Crystal; Case; Theory; Remark; Partial charge (Bader) on the reacting magnesium at the transition state [e]; Partial charge (Bader) on the reacting oxygen at the transition state [e]; Partial charge (Bader) on the reacting sulfur at the transition state [e]; Partial charge (Bader) on the reacting fluorine at the transition state [e]
bare MgO(100); etch step SF4(g) → F (on 1 Mg) + SF3 (on 2 Mg and 1 O), with the surface's Mg-O parted (SF4 breaking its S-F bond), 1.41 nm² cell; r2SCAN+rVV10; "the saddle covers only a later part of the step; charges from the smooth valence density"; 1.68; -1.37; 2.33; -0.83